Simulation summary

Within rVV10, Pb$_2$TeI$_2$ in R$\bar{3}$m is found to have an average electron effective mass of 0.22 m0.

Within BEEF-vdW, AuSbS2 in Pm is found to have an average electron effective mass of 0.38 m0.

TlAlPAs in Cm was studied in MVS, where its average electron effective mass equals 0.15 m0.

BaInP in P3m1 was studied in r2SCAN (remark: doubtful: two programs disagree under PBEsol), where its average electron effective mass equals 0.85 m0.

Within r2SCAN, BaCaLaNbO$_6$ in Cm (remark: doubtful) is found to have an average electron effective mass of 1.84 m0.

Within PBEsol, GaB$_3$N$_4$ in P$\bar{4}$3m is found to have an average electron effective mass of 0.50 m0.

Within r2SCAN, Cd$_3$Zn$_5$S$_5$Se$_3$ in P3m1 is found to have an average electron effective mass of 0.16 m0.

InAlB$_2$N$_4$ in Pm was studied in PBEsol, where its average electron effective mass equals 0.37 m0.